Calculated properties

optB88-vdW//rev-vdW-DF2 predicts that Al(Me-amd)(CH3)2 adsorbed on Al/Cu-terminated θ-CuAl2(101) (Me-amd: N,N'-dimethylacetamidinate) (remark: the same calculation in rev-vdW-DF2 missed its lab check on binding energies) has an adsorption free energy in the harmonic approximation at 200 °C and 10 Pa of 0.08 eV, an adsorption free energy in the harmonic approximation at 300 °C and 10 Pa of 0.39 eV and an adsorption free energy in the harmonic approximation at 400 °C and 10 Pa of 0.70 eV.
RPBE//rev-vdW-DF2 gives the reaction Ru(Me-amd)2(CO)2* → Ru(CH3NC(CH3)NCH2)(Me-amd)(CO)2* + H* on Al-terminated RuAl(100) precovered with 14.9 Al per nm² (1.61 nm² cell, Me-amd: N,N'-dimethylacetamidinate) (remark: the surface itself rearranges; the layer is metastable; the reactant is unbound in this method, so this means little) a barrier height from the adsorbed reactant to the transition state of 1.59 eV.
harmonic transition-state theory on rev-vdW-DF2 gives the reaction Ni(iPr-amd)2* → Ni(iPr-amd)* + iPr-amd* on Ni/Si-terminated NiSi(111) precovered with 3.9 I per nm² (1.54 nm² cell, iPr-amd: N,N'-diisopropylacetamidinate) (remark: this method missed its lab check on clean surfaces' barriers; the surface itself rearranges; the layer rearranges into a higher form than its reference, and a lower one may exist; close to its periodic image, so may depend on the cell's size; the path may rise further; a lower path may have been missed; getting through the layer probably has a higher barrier; only an estimate, as no saddle converged; may be too fast, as any rise to the separated fragments isn't counted) a log10 of the rate constant of the forward reaction in s⁻¹ at 200 °C of 2.5, a log10 of the rate constant of the forward reaction in s⁻¹ at 300 °C of 3.3, a log10 of the rate constant of the forward reaction in s⁻¹ at 400 °C of 3.9 and a log10(reaction probability per collision from the gas) at 300 °C, site blocking by the layer ignored of -4.1.
r2SCAN+rVV10 predicts that the reaction HBr(g) → Br(surface) + 1/2 H2(g) on Br-covered Mo(100) at a coverage of 1.3 Br atoms/nm², starting from the clean surface (surface unit cell of 0.79 nm²) (remark: this method missed its lab check; a rebuilt layer, which a real surface needn't reach; r2SCAN+rVV10's magnetism here may be an artefact) has an average reaction energy from zero to this coverage of -2.74 eV.
r2SCAN predicts that ZnO (P63mc) (wurtzite structure, in compression along [2-1-10], other stresses relaxed) has a true compressive stress at 0.8% compression of 1.00 GPa, a true compressive stress at 2% compression of 2.45 GPa, a true compressive stress at 4% compression of 4.98 GPa, a true compressive stress at 6% compression of 7.72 GPa, a true compressive stress at 8% compression of 10.7 GPa and a true compressive stress at 10% compression of 14.1 GPa.
r2SCAN predicts that an O atom (bonded to 4 In; 2.86 Å from the defect) at interstitial H (charge -1; as a hydroxyl; nearest metals Zn at 2.4 Å, In at 2.6 Å, In at 2.6 Å, In at 2.7 Å and In at 2.9 Å) in a-InZnO (In:Zn = 5:1) (remark: such values missed their lab check; a learned potential made the glass; metals trap two of the electrons, and in HSE06 such forms are almost never as stable as charge +1; includes a lasting rearrangement of the glass) has a C_Q(¹⁷O) of -2.45 MHz and a η<sub>Q</sub> of 0.28.
r2SCAN+rVV10 gives P21/c-phase Hf<sub>0.5</sub>Zr<sub>0.5</sub>O<sub>2</sub> with 6.25% of the cation sites taken by Y and 3.12% of the anion sites taken by H (zero stress, one Hf<sub>15</sub>Zr<sub>15</sub>Y<sub>2</sub>O<sub>62</sub>H<sub>2</sub> special quasirandom structure (SQS)) a monoclinic cell angle of 99.2 degrees and a cell volume normalised by the number of cation sites of 34.98 Å³.
HSE06 on r2SCAN geometries predicts that a Zn atom (bonded to 4 O; 2.70 Å from the defect) at an O vacancy with one H 3.6 Å away (charge -1; as H on metal; the missing O was bonded to 1 In, 2 Ga and 1 Zn; the metals nearest to the vacant site are Ga at 1.3 Å, In at 1.7 Å, Zn at 2.7 Å, Ga at 3.1 Å and Zn at 3.3 Å) in non-crystalline In–Ga–Zn oxide with [In]:[Ga]:[Zn] = 2:1:3 (remark: such values missed their lab check; a learned potential made the glass; metals trap two of the electrons, and in HSE06 such forms are almost never as stable as charge +1) has a ⁶⁷Zn quadrupole coupling constant (C_Q) of 30.3 MHz.